Formula & Space group & Method & Formation energy per atom [eV per atom] \\
\hline
K₃ClBr₂ & P-3m1 & rSCAN & -2.09 \\